{"compound": "initially bare Ir(111), after adsorbing 5.2 N per nm²", "system": "0.76 nm² cell", "method": "r2SCAN+rVV10", "remark": "from a provisional projection", "mean N-Ir ICOHP (added N bonded to 3 Ir, in an hcp hollow) [eV]": -5.10, "mean N-Ir bond order ICOBI (added N bonded to 3 Ir, in an hcp hollow)": 0.72}